| Crystal | Symmetry | Case | Functional | Remark | Specific surface energy [J m-2] |
|---|---|---|---|---|---|
| VN | P63/mmc | (20-21) surface | r2SCAN meta-GGA | - | 2.92 |
| Ta$_{3}$Ru$_{4}$Ge | Im$\bar{3}$m, #229 | (211) surface | DFT (PBEsol) | - | 1.85 |
| MgAu | I4$_{1}$/amd, #141 | (114) surface | r2SCAN meta-GGA | - | 1.02 |
| ZrTi2Mn3 | R3m | (11-23) surface | r2SCAN meta-GGA | - | 1.86 |
| Ba$_{3}$Ta$_{4}$O$_{12}$ | P4/mmm, #123 | (111) surface | r2SCAN meta-GGA | - | 1.23 |
| GdRuO4 | P-1 | (102) surface | r2SCAN meta-GGA | - | 1.11 |
| BeV$_{2}$O$_{6}$ | C2, #5 | (20$\bar{1}$) surface | r2SCAN meta-GGA | - | 0.44 |
| B2 MgPd | - | (110) surface | r2SCAN meta-GGA | - | 1.19 |
| Pd$_{6}$VSe$_{2}$S$_{6}$ | R3, #146 | (2$\bar{1}$$\bar{1}$3) surface | r2SCAN meta-GGA | may be polar | 0.69 |
| Nb$_{2}$Mn$_{3}$Be | R$\bar{3}$m, #166 | (20$\bar{2}$5) surface, spin-unpolarized | DFT (PBEsol) | - | 3.38 |
| SrAlC$_{2}$ | R$\bar{3}$m, #166 | (11$\bar{2}$0) surface | r2SCAN meta-GGA | - | 0.76 |
| LiSiBO$_{4}$ | Pc, #7 | (010) surface | r2SCAN meta-GGA | - | 1.25 |
| LaCoGe | I4$_{1}$md, #109 | (101) surface | r2SCAN meta-GGA | - | 1.24 |
| ordered CrSeI$_{0.5}$Br$_{0.5}$ | Pm, #6 | (001) surface | r2SCAN+rVV10 | - | 0.17 |
| Fe$_{8}$Rh$_{7}$Ag | Pm$\bar{3}$m, #221 | (210) surface | r2SCAN meta-GGA | - | 2.14 |
| Mn$_{2}$FeO$_{3}$ | Ibam, #72 | (121) surface | r2SCAN meta-GGA | - | 0.86 |